DFT results

r2SCAN+rVV10 predicts that the band of the O-H stretch of weakly hydrogen-bonded OH bonded to two Al and Hf (2 modes per cell) at the reacting site after the step O-H* + O-HfCl3* → (O)2HfCl2* + HCl (earlier: HfCl4 binds at O-H and loses Cl as HCl) on hydroxylated α-Al2O3(0001) with a bridging OH density of 15.3 nm⁻² (slab model with a cell area of 1.4 nm²) (remark: such values missed their lab check in r2SCAN+rVV10; the product may have lower forms; rough for a hydrogen-bonded group) has a Morse-estimated fundamental ν01 of 3478 cm-1.
r2SCAN+rVV10 predicts that the band of the O-H stretch of weakly hydrogen-bonded OH bonded to Si (one mode per cell) at the reacting site before the step O-H* + HfCl4 → O-HfCl3* + HCl on amorphous SiO2 surface with 4.1 OH groups per nm² (slab model with a cell area of 1.5 nm²) (remark: such values missed their lab check in r2SCAN+rVV10; one small patch, and a learned potential made the glass; rough for a hydrogen-bonded group) has a Morse-estimated fundamental ν01 of 3546 cm-1.
r2SCAN+rVV10 predicts that the band of the N-H stretch of hydrogen-bonded NH bonded to three Al (one mode per cell) at the reacting site after the step N-H* + MoO2Cl2 → N-MoO2Cl* + HCl on saturated AlN(10-10) with one Al–NH2 bond per topmost Al and one N–H bond per topmost N (slab model with a cell area of 0.9 nm²) (remark: the product may have lower forms; rough for a hydrogen-bonded group) has a Morse-estimated fundamental ν01 of 3004 cm-1.
r2SCAN+rVV10 gives the band of the symmetric N-H stretch of weakly hydrogen-bonded NH2 bonded to Si (3 modes per cell) at the reacting site before the step N-H* + Hf(OMe)4 → N-Hf(OMe)3* + MeOH on (0001)-oriented β-Si3N4 with 6.0 NH2 and 6.0 NH surface species per nm² (slab model with a cell area of 1.5 nm²) (remark: such values missed their lab check in r2SCAN+rVV10; rough for a hydrogen-bonded group) a Morse-estimated fundamental ν01 of 3340 cm-1.
r2SCAN+rVV10 predicts that the band of the O-H stretch of hydrogen-bonded OH bonded to two Hf (one mode per cell) at the reacting site before the step O-H* + O-HfCl3* → (O)2HfCl2* + HCl (earlier: HfCl4 binds at O-H and loses Cl as HCl) on hydroxylated monoclinic HfO2(-111), with 2.3 terminal OH and 2.3 bridging OH per nm² (1.3 nm² cell) (remark: such values missed their lab check in r2SCAN+rVV10; rough for a hydrogen-bonded group) has a Morse-estimated fundamental ν01 of 2746 cm-1.
r2SCAN+rVV10 gives the band of the O-H stretch of hydrogen-bonded OH2 bonded to Ga (the 2nd highest in wavenumber of 5 such; one mode per cell) on GaN(0001) covered by 3/4 ML OH + 1/4 ML H2O at Ga atop sites (slab model with a cell area of 1.0 nm²) (remark: the slab has an unscreened polarization field; rough for a hydrogen-bonded group) a Morse-estimated fundamental ν01 of 2672 cm-1.